Computed values

rhombohedral Sn$_{2}$Pb$_{3}$Se$_{2}$Te$_{3}$ (R3m), -0.8% uniaxial strain along [1-100] | MACE-MPA-0 (machine-learned potential) | strain-induced change in total energy 0.253 meV per atom | σ (uniaxial, tension positive) -0.312 GPa
tetragonal Cu$_{2}$InAlTe$_{4}$ (I$\bar{4}$2m) | r2SCAN | directionally averaged hole effective mass (harmonic mean) 0.230 m_e
hexagonal ScInCO (P6$_{3}$mc) | DD-PBE0 | calculated minimum vertical band gap 1.538 eV
trigonal Ca$_{2}$NH (P$\bar{3}$m1) | RPA@r2SCAN | ΔH$_{f}$ -0.7 eV/atom